[r2SCAN meta-GGA] Ca2Er6P7 (space group Fm-3m) (remark: 4f moments left out): maximum local moment m_max = 0.02 μB, magnetic polarization J = 0.03 T, magnitude of the spin polarisation of the Fermi-level density of states = 55 %
[r2SCAN meta-GGA] Hf1 Ir1 (space group P21/m): atomic volume = 17.6 Å3/atom
[r2SCAN meta-GGA] Li4PtCdGe2 (space group R3m): atomic volume = 14.9 Å3/atom
[r2SCAN+rVV10] As2 Ba1 Zn2 (space group P4/mmm): ρ_calc = 5.89 g/cm³, E_coh = 2.97 eV per atom, electronic DOS g(E_F) = 0.204 per eV per atom